DFT results

[r2SCAN+rVV10] wurtzite ZnO(10-10) with a hydroxylated surface: terminal OH 3.0 nm⁻², bridging OH 3.0 nm⁻², H2O 3.0 nm⁻², reaction O-H* + Sn(NMe2)4 → O-Sn(NMe2)3* + HNMe2 (first ligand exchange), A = 1.34 nm² per surface cell: d(Sn-O) of the new bond, product = 2.10 Å